Calculated properties

| compound | symmetry | functional | remark | result |
|---|---|---|---|---|
| KLuTe2 | R-3m | AM05 | - | harmonic mean of the directional hole effective masses 0.286 m_e |
| Li3BrICl | Cc | PBEsol | doubtful | harmonic mean of the directional hole effective masses 1.704 m_e |
| AsI6InNa2 | R3, no. 146 | r²SCAN | - | harmonic mean of the directional hole effective masses 0.206 m_e |
| AuK2LiS2 | C2/m, no. 12 | r²SCAN | - | harmonic mean of the directional hole effective masses 1.500 m_e |
| CsRbTe | F-43m | LMBJ | doubtful | harmonic mean of the directional hole effective masses 3.106 m_e |
| Al2MgSe4 | I-42m, no. 121 | PBEsol | doubtful | harmonic mean of the directional hole effective masses 0.873 m_e |
| Br5IInRb2Sc | P1, no. 1 | r²SCAN | doubtful | harmonic mean of the directional hole effective masses 0.871 m_e |
| Na2ScInCl6 | R3 | r²SCAN+SOC | - | harmonic mean of the directional hole effective masses 2.945 m_e |
| In4P4SZn | R3m, no. 160 | r²SCAN+rVV10 | - | harmonic mean of the directional hole effective masses 0.228 m_e |
| B2C2Sr | I4/mcm, no. 140 | PBEsol | doubtful: the gap is so narrow that the bands may be inverted | harmonic mean of the directional hole effective masses 0.516 m_e |
| Sr3SeTe2 | P-3m1 | PBEsol+D3(BJ) | - | harmonic mean of the directional hole effective masses 0.380 m_e |
| GaAlNP | Pmc21 | MS0 | - | harmonic mean of the directional hole effective masses 0.499 m_e |
| InGaAlAs3 | Cm | vdW-DF-cx | - | harmonic mean of the directional hole effective masses 0.105 m_e |
| Cd5HgSe2Te4 | P3m1, no. 156 | TM | doubtful: the gap is so narrow that the bands may be inverted | harmonic mean of the directional hole effective masses 0.137 m_e |
| CaMg5N4 | C2, no. 5 | r²SCAN+D4 | - | harmonic mean of the directional hole effective masses 0.541 m_e; ω_max(Γ) of the simulation cell 590.0 1/cm; energy of mixing ΔE_mix (reference states: Ca3N2 and Mg3N2, both in space group R-3c) 27.59 meV per atom |
| AuGaSe2 | P1, no. 1 | rev-vdW-DF2 | - | harmonic mean of the directional hole effective masses 0.660 m_e |
| CaCdF2H2O2 | Pm, no. 6 | rMS-RPBEl | doubtful | harmonic mean of the directional hole effective masses 2.613 m_e |
| LiZrPdAl | F-43m | PBEsol | doubtful | harmonic mean of the directional hole effective masses 0.889 m_e |
| HfSn3S7Se | R3m | PBEsol | doubtful: two programs disagree under PBEsol | harmonic mean of the directional hole effective masses 0.975 m_e |
| Br4KPdRb | Pmmm, no. 47 | r²SCAN | doubtful | harmonic mean of the directional hole effective masses 3.276 m_e |
| Cd2Rb2SSe2 | C2/m, no. 12 | optB86b-vdW | doubtful | harmonic mean of the directional hole effective masses 0.642 m_e |
| KO2Rh | Fd-3m, no. 227 | TPSS | doubtful | harmonic mean of the directional hole effective masses 4.570 m_e |
| C6PbSi5 | P-4m2, no. 115 | PBEsol | doubtful | harmonic mean of the directional hole effective masses 0.799 m_e |
| Cd3Hg3S4Se2 | Cm, no. 8 | MS1 | - | harmonic mean of the directional hole effective masses 0.143 m_e |